Relaxed structures from a DFT study of an N vacancy near the interface of h-BN on monolayer WSe2

They can include metastable forms and reference structures, such as a clean host or a free molecule. Learned potentials proposed many of the starting structures, and made any amorphous part.

A periodic cell (B84N83Se32W16, charge +1), relaxed in HSE06+D3(BJ):
215
Lattice="13.1978 0 0 0 11.4296 0 0 0 16.7688" pbc="T T T"
Se 1.434 2.208 1.592
Se 4.736 2.205 1.592
Se 8.035 2.212 1.598
Se 11.333 2.209 1.598
Se 3.085 5.063 1.593
Se 6.386 5.062 1.597
Se 9.684 5.064 1.607
Se 12.978 5.062 1.597
Se 1.434 7.919 1.592
Se 4.736 7.922 1.592
Se 8.037 7.919 1.598
Se 11.331 7.921 1.598
Se 3.083 10.777 1.59
Se 6.386 10.779 1.594
Se 9.682 10.779 1.594
Se 12.982 10.779 1.593
W 3.085 1.253 3.24
W 6.384 1.254 3.242
W 9.684 1.254 3.245
W 12.986 1.254 3.242
W 1.436 4.111 3.242
W 4.734 4.109 3.242
W 3.086 6.969 3.24
W 6.384 6.969 3.244
W 12.984 6.969 3.244
W 1.436 9.825 3.24
W 4.734 9.827 3.24
W 8.034 9.826 3.243
W 11.334 9.828 3.243
W 8.033 4.112 3.252
W 11.334 4.11 3.252
W 9.685 6.97 3.253
Se 1.438 2.207 4.889
Se 4.733 2.204 4.889
Se 8.032 2.204 4.893
Se 11.336 2.2 4.893
Se 3.085 5.064 4.887
Se 6.377 5.065 4.892
Se 9.684 5.064 4.906
Se 12.987 5.064 4.893
Se 1.438 7.921 4.888
Se 4.732 7.924 4.888
Se 8.03 7.924 4.893
Se 11.338 7.926 4.893
Se 3.083 10.778 4.887
Se 6.382 10.778 4.888
Se 9.682 10.778 4.891
Se 12.986 10.778 4.888
N 3.991 0.177 8.289
N 10.586 0.187 8.285
B 0.216 0.719 8.3
B 6.817 0.719 8.3
N 1.627 0.992 8.289
N 8.235 0.993 8.286
B 4.461 1.539 8.285
B 11.059 1.547 8.28
N 5.885 1.817 8.287
N 12.465 1.815 8.285
B 8.7 2.344 8.277
B 2.096 2.353 8.284
N 3.514 2.626 8.287
N 10.103 2.664 8.276
B 6.351 3.176 8.28
B 12.931 3.169 8.279
N 1.144 3.445 8.285
N 7.794 3.464 8.275
B 3.987 3.983 8.298
B 10.574 3.997 8.278
N 5.412 4.257 8.284
N 11.959 4.274 8.275
B 1.63 4.8 8.299
B 8.247 4.803 8.28
N 3.045 5.071 8.32
B 5.884 5.609 8.28
B 12.478 5.619 8.278
N 0.681 5.888 8.287
N 7.331 5.879 8.279
B 3.521 6.429 8.3
B 10.112 6.42 8.281
N 4.945 6.697 8.287
N 11.5 6.676 8.278
B 1.16 7.25 8.284
B 7.756 7.254 8.278
N 2.576 7.518 8.288
N 9.18 7.48 8.277
B 5.402 8.064 8.284
B 11.991 8.064 8.279
N 0.204 8.33 8.285
N 6.823 8.333 8.286
B 3.045 8.881 8.285
B 9.651 8.874 8.279
N 4.462 9.153 8.288
N 11.054 9.151 8.283
B 0.684 9.697 8.298
B 7.29 9.7 8.299
N 2.098 9.968 8.286
N 8.707 9.959 8.285
B 4.932 10.516 8.301
B 11.529 10.522 8.298
N 6.35 10.788 8.321
N 12.939 10.789 8.319
B 2.574 11.331 8.286
B 9.177 11.327 8.283
B 3.985 0.178 11.631
B 10.584 0.177 11.624
N 0.214 0.722 11.623
N 6.813 0.722 11.622
B 1.629 0.994 11.63
B 8.226 0.993 11.623
N 4.457 1.538 11.625
N 11.055 1.538 11.615
B 5.87 1.81 11.626
B 12.47 1.81 11.624
N 2.1 2.355 11.625
N 8.698 2.354 11.609
B 3.514 2.627 11.629
B 10.112 2.625 11.615
N 6.342 3.171 11.616
N 12.941 3.171 11.616
B 1.158 3.443 11.626
B 7.755 3.442 11.616
N 3.986 3.988 11.623
N 10.584 3.987 11.598
B 5.399 4.26 11.624
B 12 4.259 11.615
N 1.629 4.804 11.622
N 8.227 4.804 11.599
B 3.043 5.077 11.628
B 9.641 5.076 11.609
N 5.871 5.62 11.616
N 12.47 5.62 11.609
B 0.687 5.893 11.624
B 7.283 5.893 11.616
N 3.514 6.437 11.624
N 10.113 6.436 11.598
B 4.927 6.71 11.626
B 11.528 6.709 11.616
N 1.157 7.253 11.622
N 7.756 7.253 11.61
B 2.572 7.526 11.629
B 9.169 7.526 11.615
N 5.399 8.07 11.622
N 11.998 8.069 11.616
B 0.215 8.342 11.626
B 6.812 8.342 11.624
N 3.042 8.886 11.627
N 9.641 8.886 11.615
B 4.456 9.159 11.63
B 11.056 9.158 11.623
N 0.685 9.702 11.625
N 7.284 9.702 11.621
B 2.1 9.975 11.631
B 8.698 9.974 11.624
N 4.928 10.519 11.626
N 11.526 10.518 11.621
B 6.341 10.791 11.628
B 12.941 10.791 11.628
N 2.571 11.335 11.627
N 9.17 11.335 11.619
N 3.042 5.071 14.934
N 9.641 5.072 14.931
N 6.342 10.786 14.934
N 12.941 10.786 14.934
N 3.986 0.174 14.966
N 10.585 0.174 14.964
B 0.215 0.717 14.955
B 6.813 0.717 14.955
N 1.629 0.989 14.966
N 8.227 0.989 14.964
B 4.457 1.534 14.969
B 11.056 1.534 14.967
N 5.871 1.806 14.966
N 12.47 1.806 14.965
B 2.099 2.35 14.969
B 8.698 2.35 14.968
N 3.513 2.623 14.967
N 10.112 2.623 14.964
B 6.342 3.166 14.97
B 12.941 3.166 14.97
N 1.157 3.44 14.967
N 7.756 3.44 14.965
B 3.984 3.983 14.956
B 10.583 3.983 14.954
N 5.399 4.255 14.967
N 11.997 4.255 14.965
B 1.629 4.8 14.955
B 8.227 4.8 14.954
B 5.871 5.615 14.968
B 12.47 5.615 14.967
N 0.686 5.888 14.964
N 7.285 5.888 14.963
B 3.514 6.431 14.955
B 10.113 6.432 14.953
N 4.928 6.703 14.965
N 11.527 6.704 14.963
B 1.157 7.249 14.968
B 7.756 7.249 14.967
N 2.572 7.52 14.966
N 9.171 7.52 14.963
B 5.399 8.065 14.969
B 11.998 8.065 14.968
N 0.213 8.337 14.966
N 6.812 8.337 14.966
B 3.042 8.881 14.971
B 9.641 8.882 14.97
N 4.456 9.154 14.968
N 11.055 9.154 14.966
B 0.685 9.698 14.956
B 7.284 9.698 14.956
N 2.099 9.969 14.969
N 8.698 9.969 14.967
B 4.928 10.515 14.956
B 11.527 10.515 14.955
B 2.571 11.33 14.969
B 9.17 11.33 14.968

A periodic cell (B84N83Se32W16, charge -1), relaxed in HSE06+D3(BJ):
215
Lattice="13.1978 0 0 0 11.4296 0 0 0 16.7688" pbc="T T T"
Se 0.608 1.825 1.61
Se 3.908 1.816 1.611
Se 7.206 1.823 1.607
Se 10.507 1.826 1.612
Se 2.25 4.673 1.612
Se 5.556 4.673 1.614
Se 8.862 4.68 1.605
Se 12.143 4.681 1.624
Se 0.602 7.524 1.618
Se 3.909 7.53 1.615
Se 7.213 7.524 1.62
Se 10.505 7.514 1.605
Se 2.254 10.39 1.611
Se 5.557 10.384 1.608
Se 8.856 10.389 1.607
Se 12.148 10.388 1.604
W 10.505 9.42 3.244
W 2.255 0.866 3.257
W 5.559 0.861 3.256
W 8.856 0.869 3.252
W 12.158 0.865 3.253
W 0.604 3.728 3.262
W 3.901 3.721 3.259
W 7.22 3.73 3.253
W 10.491 3.732 3.273
W 2.259 6.573 3.262
W 5.557 6.574 3.262
W 8.872 6.564 3.276
W 12.142 6.581 3.276
W 0.601 9.438 3.255
W 3.908 9.44 3.259
W 7.209 9.438 3.258
Se 0.605 1.818 4.907
Se 3.908 1.814 4.904
Se 7.211 1.823 4.902
Se 10.505 1.812 4.901
Se 2.253 4.671 4.915
Se 5.56 4.669 4.906
Se 12.136 4.682 4.936
Se 0.61 7.535 4.906
Se 3.91 7.532 4.908
Se 7.208 7.529 4.908
Se 10.502 7.501 4.944
Se 2.25 10.391 4.903
Se 5.558 10.389 4.907
Se 8.864 10.391 4.896
Se 12.145 10.385 4.898
Se 8.871 4.686 4.955
B 10.361 6.54 7.728
N 11.755 6.825 8.042
N 9.426 7.612 8.059
B 9.406 0.006 8.234
N 10.813 0.312 8.217
N 8.458 1.087 8.222
B 11.265 1.694 8.224
B 8.926 2.445 8.197
N 10.313 2.783 8.192
N 8.031 3.558 8.217
B 12.678 5.75 8.237
B 8.033 7.345 8.244
B 12.231 8.184 8.161
B 9.888 8.978 8.17
N 11.296 9.281 8.162
B 11.758 10.65 8.215
B 2.802 0.033 8.31
N 4.221 0.298 8.298
B 7.046 0.827 8.256
B 0.433 0.866 8.287
N 1.853 1.128 8.304
B 4.692 1.664 8.294
N 6.113 1.93 8.271
N 12.677 1.958 8.293
B 2.311 2.496 8.315
N 3.741 2.756 8.32
B 6.611 3.293 8.271
B 13.098 3.339 8.335
N 1.347 3.585 8.328
B 4.238 4.111 8.338
B 10.626 4.218 8.325
B 1.856 4.933 8.324
N 3.287 5.195 8.337
N 0.911 6.016 8.295
B 3.783 6.547 8.325
N 5.215 6.803 8.332
B 1.398 7.371 8.286
N 2.823 7.636 8.316
B 5.66 8.172 8.321
N 7.074 8.437 8.306
N 0.451 8.463 8.267
B 3.286 9.001 8.321
N 4.704 9.264 8.316
B 0.919 9.828 8.291
B 7.531 9.801 8.284
N 2.338 10.095 8.332
N 8.944 10.069 8.27
B 5.166 10.629 8.296
N 6.581 10.894 8.286
N 13.174 10.925 8.267
N 5.666 4.374 8.351
N 12.117 4.433 8.373
B 8.67 4.872 8.351
B 6.195 5.715 8.352
N 7.644 5.966 8.366
N 2.807 0.012 11.633
N 9.406 0.012 11.603
B 4.222 0.285 11.632
B 10.82 0.285 11.602
N 0.451 0.829 11.622
N 7.05 0.829 11.62
B 1.864 1.101 11.63
B 8.464 1.102 11.611
N 4.693 1.645 11.634
N 11.292 1.645 11.614
B 6.107 1.918 11.628
B 12.705 1.918 11.619
N 2.336 2.462 11.637
N 8.935 2.462 11.618
B 3.75 2.734 11.637
B 10.349 2.735 11.617
N 6.578 3.278 11.633
N 13.177 3.278 11.629
B 1.392 3.55 11.633
B 7.993 3.551 11.626
N 4.221 4.094 11.642
N 10.821 4.093 11.629
B 5.636 4.367 11.637
B 12.233 4.367 11.62
N 1.864 4.911 11.637
N 8.462 4.91 11.635
B 3.278 5.183 11.64
B 9.877 5.181 11.601
N 6.107 5.727 11.639
N 12.706 5.728 11.618
B 0.92 5.999 11.625
B 7.522 5.999 11.626
N 3.75 6.544 11.642
N 10.349 6.543 11.592
B 5.165 6.815 11.637
B 11.762 6.815 11.597
N 1.393 7.36 11.625
N 7.993 7.36 11.617
B 2.807 7.632 11.633
B 9.407 7.63 11.595
N 5.636 8.176 11.635
N 12.234 8.176 11.596
B 0.45 8.448 11.611
B 7.051 8.448 11.62
N 3.279 8.993 11.635
N 9.878 8.992 11.591
B 4.693 9.265 11.633
B 11.291 9.264 11.591
N 0.922 9.809 11.618
N 7.521 9.809 11.614
B 2.336 10.081 11.627
B 8.936 10.081 11.6
N 5.164 10.626 11.631
N 11.763 10.625 11.599
B 6.579 10.898 11.62
B 13.177 10.898 11.611
N 5.641 4.362 14.946
N 12.24 4.362 14.942
N 2.342 10.076 14.943
N 8.941 10.076 14.934
B 2.813 0.007 14.969
B 9.412 0.007 14.961
N 4.227 0.28 14.979
N 10.826 0.28 14.969
B 0.456 0.825 14.973
B 7.055 0.825 14.972
N 1.871 1.096 14.979
N 8.47 1.096 14.973
B 4.698 1.641 14.973
B 11.296 1.641 14.966
N 6.111 1.913 14.967
N 12.71 1.913 14.965
B 2.342 2.457 14.979
B 8.941 2.457 14.972
N 3.755 2.731 14.966
N 10.354 2.731 14.957
B 6.584 3.274 14.963
B 13.182 3.274 14.963
N 1.399 3.545 14.979
N 7.998 3.545 14.974
B 4.228 4.091 14.961
B 10.826 4.091 14.952
B 1.871 4.906 14.982
B 8.47 4.906 14.974
N 3.285 5.179 14.974
N 9.884 5.179 14.96
B 6.113 5.722 14.97
B 12.711 5.722 14.965
N 0.928 5.995 14.978
N 7.527 5.995 14.976
B 3.756 6.54 14.979
B 10.355 6.539 14.966
N 5.17 6.811 14.983
N 11.769 6.811 14.97
B 1.398 7.356 14.972
B 7.997 7.356 14.967
N 2.812 7.628 14.971
N 9.411 7.628 14.958
B 5.642 8.172 14.978
B 12.24 8.172 14.969
N 0.456 8.445 14.959
N 7.055 8.445 14.961
B 3.284 8.988 14.965
B 9.883 8.988 14.953
N 4.698 9.26 14.978
N 11.297 9.26 14.966
B 0.928 9.805 14.955
B 7.527 9.805 14.953
B 5.17 10.621 14.979
B 11.769 10.621 14.971
N 6.585 10.894 14.966
N 13.184 10.894 14.963

A periodic cell (B84N84Se32W16), relaxed in r2SCAN+rVV10:
216
Lattice="13.1978 0 0 0 11.4296 0 0 0 16.7688" pbc="T T T"
Se 1.451 2.337 1.574
Se 4.751 2.336 1.573
Se 8.05 2.337 1.574
Se 11.35 2.336 1.573
Se 3.1 5.195 1.574
Se 6.398 5.192 1.574
Se 9.699 5.195 1.574
Se 12.997 5.192 1.574
Se 1.451 8.051 1.573
Se 4.751 8.052 1.574
Se 8.05 8.051 1.573
Se 11.35 8.052 1.574
Se 3.099 10.907 1.574
Se 6.4 10.91 1.574
Se 9.698 10.907 1.574
Se 12.999 10.91 1.574
W 3.102 1.383 3.239
W 6.401 1.385 3.239
W 9.7 1.383 3.239
W 13 1.385 3.239
W 1.451 4.241 3.239
W 4.75 4.241 3.239
W 8.05 4.241 3.239
W 11.349 4.241 3.239
W 3.102 7.1 3.239
W 6.401 7.098 3.239
W 9.701 7.1 3.239
W 13 7.098 3.239
W 1.451 9.956 3.239
W 4.75 9.956 3.239
W 8.05 9.956 3.239
W 11.349 9.956 3.239
Se 1.451 2.337 4.904
Se 4.751 2.336 4.904
Se 8.05 2.337 4.904
Se 11.35 2.336 4.904
Se 3.1 5.195 4.904
Se 6.398 5.192 4.904
Se 9.699 5.195 4.903
Se 12.997 5.192 4.904
Se 1.451 8.051 4.904
Se 4.751 8.052 4.904
Se 8.05 8.051 4.904
Se 11.35 8.052 4.904
Se 3.099 10.907 4.904
Se 6.4 10.91 4.903
Se 9.698 10.907 4.904
Se 12.999 10.91 4.903
N 1.621 0.987 8.349
N 8.22 0.987 8.349
N 5.864 1.804 8.348
N 12.462 1.804 8.348
B 2.092 2.348 8.35
B 8.691 2.348 8.35
B 6.334 3.165 8.346
B 12.933 3.165 8.346
N 5.391 4.253 8.345
N 11.99 4.253 8.345
B 5.863 5.614 8.348
B 12.462 5.614 8.348
N 4.92 6.702 8.349
N 11.519 6.702 8.349
N 2.564 7.518 8.348
N 9.163 7.518 8.348
B 5.391 8.063 8.35
B 11.99 8.063 8.35
B 3.035 8.879 8.346
B 9.634 8.879 8.345
N 2.091 9.968 8.345
N 8.69 9.968 8.345
B 2.564 11.328 8.349
B 9.163 11.328 8.348
N 3.978 0.172 8.355
N 10.577 0.172 8.355
B 0.207 0.715 8.361
B 6.806 0.715 8.361
B 4.449 1.532 8.35
B 11.048 1.532 8.35
N 3.505 2.621 8.35
N 10.104 2.62 8.35
N 1.149 3.438 8.352
N 7.748 3.438 8.352
B 3.977 3.981 8.36
B 10.576 3.981 8.36
B 1.621 4.798 8.365
B 8.22 4.798 8.365
N 3.035 5.069 8.383
N 9.634 5.069 8.383
N 0.679 5.887 8.355
N 7.277 5.887 8.355
B 3.506 6.429 8.361
B 10.105 6.429 8.361
B 1.149 7.247 8.35
B 7.748 7.247 8.35
N 0.206 8.335 8.35
N 6.805 8.335 8.35
N 4.449 9.152 8.352
N 11.047 9.152 8.352
B 0.677 9.696 8.36
B 7.276 9.696 8.36
B 4.921 10.513 8.365
B 11.52 10.513 8.365
N 6.334 10.784 8.383
N 12.933 10.784 8.383
B 3.975 0.175 11.623
B 10.574 0.175 11.623
N 0.204 0.719 11.623
N 6.803 0.719 11.623
B 1.618 0.992 11.623
B 8.217 0.992 11.623
N 4.447 1.536 11.623
N 11.046 1.536 11.623
B 5.861 1.808 11.623
B 12.46 1.808 11.623
N 2.09 2.352 11.623
N 8.689 2.352 11.623
B 3.504 2.624 11.623
B 10.103 2.624 11.623
N 6.332 3.169 11.623
N 12.931 3.169 11.623
B 1.147 3.441 11.623
B 7.746 3.441 11.623
N 3.975 3.985 11.623
N 10.574 3.985 11.623
B 5.389 4.257 11.623
B 11.988 4.257 11.623
N 1.618 4.801 11.623
N 8.217 4.801 11.623
B 3.033 5.074 11.623
B 9.631 5.074 11.623
N 5.861 5.618 11.623
N 12.46 5.618 11.623
B 0.676 5.89 11.623
B 7.275 5.89 11.623
N 3.504 6.434 11.623
N 10.103 6.434 11.623
B 4.918 6.706 11.623
B 11.517 6.706 11.623
N 1.147 7.251 11.623
N 7.746 7.251 11.623
B 2.561 7.523 11.623
B 9.16 7.523 11.623
N 5.389 8.067 11.623
N 11.988 8.067 11.623
B 0.204 8.339 11.623
B 6.803 8.339 11.623
N 3.033 8.883 11.623
N 9.631 8.883 11.623
B 4.447 9.155 11.623
B 11.046 9.155 11.623
N 0.676 9.7 11.623
N 7.275 9.7 11.623
B 2.09 9.972 11.623
B 8.689 9.972 11.623
N 4.918 10.516 11.623
N 11.517 10.516 11.623
B 6.332 10.788 11.623
B 12.931 10.788 11.623
N 2.561 11.333 11.623
N 9.16 11.333 11.623
N 3.978 0.172 14.892
N 10.577 0.172 14.892
B 0.207 0.715 14.886
B 6.806 0.715 14.886
N 1.621 0.987 14.898
N 8.22 0.987 14.898
B 4.449 1.532 14.896
B 11.048 1.532 14.896
N 5.864 1.804 14.898
N 12.463 1.804 14.898
B 2.092 2.349 14.897
B 8.691 2.349 14.897
N 3.506 2.621 14.896
N 10.104 2.621 14.896
B 6.334 3.165 14.901
B 12.933 3.165 14.901
N 1.149 3.438 14.895
N 7.748 3.438 14.895
B 3.977 3.981 14.887
B 10.576 3.981 14.887
N 5.391 4.253 14.902
N 11.99 4.253 14.902
B 1.621 4.798 14.882
B 8.22 4.798 14.882
N 3.035 5.07 14.864
N 9.634 5.07 14.864
B 5.863 5.614 14.898
B 12.462 5.614 14.898
N 0.679 5.887 14.892
N 7.278 5.887 14.892
B 3.506 6.43 14.886
B 10.105 6.43 14.886
N 4.92 6.702 14.898
N 11.519 6.702 14.898
B 1.15 7.247 14.896
B 7.749 7.247 14.896
N 2.564 7.519 14.899
N 9.163 7.519 14.899
B 5.391 8.063 14.897
B 11.99 8.063 14.897
N 0.206 8.335 14.896
N 6.805 8.335 14.896
B 3.035 8.88 14.901
B 9.634 8.88 14.901
N 4.449 9.153 14.895
N 11.048 9.153 14.895
B 0.677 9.696 14.887
B 7.276 9.696 14.887
N 2.092 9.968 14.902
N 8.691 9.968 14.902
B 4.921 10.513 14.882
B 11.52 10.513 14.882
N 6.334 10.784 14.864
N 12.933 10.784 14.864
B 2.564 11.329 14.898
B 9.163 11.329 14.898
